Calculated properties

compound	symmetry	case	theory	remark	nearest-neighbor Co–Ge distance [Å]	k_stretch(Co–Ge) for the nearest Ge [eV/Å²]	interatomic distance r between Co and its 2nd–4th closest Ge atoms [Å]	Co–Ge stretching force constant for the 2nd to 4th nearest Ge atoms [eV/Å²]
zincblende Ge0.5Si0.5	F-43m, No. 216	substitutional Co on the Si site (CoSi), ordered structure, neutral charge state with 1 unpaired electron	r2SCAN	rough, as its electronic state depends on the k-points	2.31	7.7	2.32	6.5